Calculated properties

C<sub>14</sub>H<sub>28</sub>CoN<sub>2</sub>O<sub>12</sub> (space group P-1), (011) surface plane, HO<sub>2</sub>-terminated, with H beneath, from the bulk band edges | HSE06 | ionization energy: 6.70 eV
K<sub>2</sub>Pb(OH)<sub>6</sub> (potassium hexahydroxoplumbate(IV)) (space group R-3), (10-11) surface plane, H-terminated, with O beneath, from the bulk band edges | HSE06 | ionization energy: 6.85 eV
Ba<sub>3</sub>SiS<sub>5</sub> (space group Pnma), (100) surface plane, Ba-terminated, with S and 2 S beneath, from the bulk band edges | r²SCAN+rVV10 | ionization energy: 4.41 eV
SrMgB2O5 (space group P21/c), (001) surface, ending in O over Sr, from the bulk band edges | r2SCAN | ionization energy: 6.18 eV
V<sub>2</sub>CrKO<sub>7</sub> (space group P2/c), (210) surface plane, O-terminated, with O and O beneath, from the bulk band edges | r²SCAN+U | ionization energy: 6.97 eV
CH3CoNa3O7P2(001) surface (space group P2_1/m, no. 11), terminated by 2 Na, with O beneath, from the bulk band edges | HSE06 | ionization energy: 3.86 eV
zinc-blende GeSi (space group F-43m), (110) surface, ending in GeSi over GeSi, from the bulk band edges | HSE06 | ionization energy: 5.12 eV
Os<sub>2</sub>La<sub>3</sub>O<sub>10</sub> (space group C2/m), (001) surface plane, O-terminated, with La beneath, from the bulk band edges | HSE06 | ionization energy: 4.87 eV
Al4TiO8 (space group C2/m), (71-1) surface, ending in Al4TiO8 over Al4TiO8, from the bulk band edges | r2SCAN | ionization energy: 7.95 eV
hexagonal perovskite Ta<sub>4</sub>Ba<sub>5</sub>O<sub>15</sub>, (10-10) surface plane, terminated by half a layer of O, with Ba<sub>2</sub>TaO<sub>2</sub> beneath, from the bulk band edges | HSE06 | ionization energy: 6.32 eV
Fe<sub>3</sub>LaBa<sub>2</sub>O<sub>9</sub> (space group P-3m1), (10-11) surface plane, terminated by half a layer of FeO<sub>2</sub>, with O beneath, from the bulk band edges | r2SCAN | ionization energy: 4.49 eV
C<sub>26</sub>H<sub>28</sub>CdN<sub>4</sub>O<sub>8</sub> (space group P-1), (010) surface plane, H-terminated, with half a layer of H, CH, C<sub>2</sub>ON, CH (out of CH<sub>2</sub>), H (out of CH<sub>2</sub>), C, C, C, C, H, half a layer of H, CN and H beneath, from the bulk band edges | HSE06 | ionization energy: 5.00 eV
Ba3CaO4 (space group Amm2), (100) surface, ending in BaCaO2 over Ba2O2, from the bulk band edges | HSE06 | ionization energy: 4.13 eV
PdLaSbO<sub>6</sub> (space group P-31c), (0001) surface plane, terminated by half a layer of La, with 3 O beneath, from the bulk band edges | HSE06 | ionization energy: 5.45 eV
half-Heusler PdYSb, (100) surface plane, YSb-terminated, with Pd beneath, from the bulk band edges | HSE06 | ionization energy: 3.40 eV
K2NiF4-type Ca2SiO4 (space group I4/mmm), (110) surface, ending in half a plane of O over Ca2SiO2, from the bulk band edges | HSE06 | ionization energy: 7.03 eV
AlGaCu<sub>2</sub>Te<sub>4</sub> (space group I-4), (101) surface plane, Cu-terminated, with Te, Cu, Te and Al beneath, from the bulk band edges | r²SCAN+rVV10 | ionization energy: 4.85 eV
Co<sub>2</sub>Sr<sub>2</sub>O<sub>5</sub> (space group Cc), (010) surface plane, terminated by 2 O, with O beneath, from the bulk band edges | r2SCAN | ionization energy: 4.99 eV
AgSnO(AsO4) (space group C2/c, no. 15), (11-1) surface, outermost layer Ag, subsurface O, from the bulk band edges | r2SCAN | ionization energy: 6.63 eV
MoZr<sub>2</sub>Ba<sub>3</sub>O<sub>9</sub> (space group C2/m), (20-1) surface plane, Ba<sub>3</sub>O<sub>3</sub>-terminated, with Zr<sub>2</sub>MoO<sub>6</sub> beneath, from the bulk band edges | r²SCAN+U | ionization energy: 2.55 eV
GdZnAsO (space group P4/nmm), (102) surface, ending in ZnO over As, from the bulk band edges | HSE06 | ionization energy: 4.32 eV
Cd3TeSe2 (space group Fdd2), (001) surface, ending in half a plane of Cd over TeSe2, from the bulk band edges | HSE06 | ionization energy: 5.74 eV
CdMg<sub>2</sub>O<sub>3</sub> (space group P-3m1), (10-11) surface plane, terminated by half a layer of O, with Cd beneath, from the bulk band edges | HSE06 | ionization energy: 6.13 eV
SrFe<sub>3</sub>P<sub>4</sub>O<sub>14</sub> (space group P2<sub>1</sub>/c), (100) surface plane, terminated by half a layer of FeO<sub>2</sub>, with O beneath, from the bulk band edges | r²SCAN+U | ionization energy: 6.45 eV